Computed values

SrCa2PN (space group P4/mmm, No. 123) by r2SCAN + spin-orbit coupling → valence spin splitting 0.00 meV, valence spin splitting coefficient α 0.00 eV Å, conduction spin splitting 0.00 meV, conduction spin splitting coefficient α 0.00 eV Å
C12H18BBrN3P (space group P-1, No. 2) by r2SCAN + spin-orbit coupling → valence spin splitting 0.00 meV, valence spin splitting coefficient α 0.00 eV Å, conduction spin splitting 0.00 meV, conduction spin splitting coefficient α 0.00 eV Å
Ca2AuO2Cl (space group R-3m) by r2SCAN + spin-orbit coupling → valence spin splitting 0.00 meV, valence spin splitting coefficient α 0.00 eV Å, conduction spin splitting 0.00 meV, conduction spin splitting coefficient α 0.00 eV Å
Sc3RhS6 (space group R-3, No. 148) by r2SCAN + spin-orbit coupling → valence spin splitting 0.00 meV, valence spin splitting coefficient α 0.00 eV Å, conduction spin splitting 0.00 meV, conduction spin splitting coefficient α 0.00 eV Å
C23H22BrN3O3 (space group P1) by r2SCAN + spin-orbit coupling → valence spin splitting 0.00 meV, conduction spin splitting 0.00 meV
CsFe4HC13O13 (space group Cc, No. 9) by r2SCAN + spin-orbit coupling → valence spin splitting 2 meV, conduction spin splitting 1 meV
C12H9Cl3INO (space group P-1, No. 2) by r2SCAN + spin-orbit coupling → valence spin splitting 0.00 meV, valence spin splitting coefficient α 0.00 eV Å, conduction spin splitting 0.00 meV, conduction spin splitting coefficient α 0.00 eV Å
Cs3TlTe2O8 (space group P-3m1, No. 164) by r2SCAN + spin-orbit coupling → valence spin splitting 0.00 meV, valence spin splitting coefficient α 0.00 eV Å, conduction spin splitting 0.00 meV, conduction spin splitting coefficient α 0.00 eV Å
cesium hexafluorozirconate (Cs2ZrF6) (space group P-3m1, No. 164) by r2SCAN + spin-orbit coupling → valence spin splitting 0.00 meV, valence spin splitting coefficient α 0.00 eV Å, conduction split off energy 0.092 eV, conduction spin splitting 0.00 meV, conduction spin splitting coefficient α 0.00 eV Å
LiTaOsGe (space group F-43m, No. 216) by r2SCAN + spin-orbit coupling → valence spin splitting 0.00 meV, valence spin splitting coefficient α 0.11 eV Å, conduction spin splitting 6 meV, conduction spin splitting coefficient α 0.22 eV Å
C15H17N3O3S (space group P-1, No. 2) by r2SCAN + spin-orbit coupling → valence spin splitting 0.00 meV, valence spin splitting coefficient α 0.00 eV Å, conduction spin splitting 0.00 meV, conduction spin splitting coefficient α 0.00 eV Å
Tl4La3YS8 (space group R-3m) by r2SCAN + spin-orbit coupling → valence spin splitting 0.00 meV, valence spin splitting coefficient α 0.00 eV Å, conduction spin splitting 0.00 meV, conduction spin splitting coefficient α 0.00 eV Å
K5AlGe8 (space group R-3m) by r2SCAN + spin-orbit coupling → valence spin splitting 0.00 meV, valence spin splitting coefficient α 0.00 eV Å, conduction spin splitting 0.00 meV, conduction spin splitting coefficient α 0.00 eV Å
BaAgSeF (space group P4/nmm, No. 129) by r2SCAN + spin-orbit coupling → valence spin splitting 0.00 meV, valence spin splitting coefficient α 0.00 eV Å, conduction spin splitting 0.00 meV, conduction spin splitting coefficient α 0.00 eV Å
SrInTaO5 (space group C2/c, No. 15) by r2SCAN + spin-orbit coupling → valence spin splitting 0.00 meV, valence spin splitting coefficient α 0.00 eV Å, conduction spin splitting 0.00 meV, conduction spin splitting coefficient α 0.00 eV Å
TlBaO2Br (space group Cmcm, No. 63) by r2SCAN + spin-orbit coupling → valence spin splitting 0.00 meV, valence spin splitting coefficient α 0.00 eV Å, conduction spin splitting 0.00 meV, conduction spin splitting coefficient α 0.00 eV Å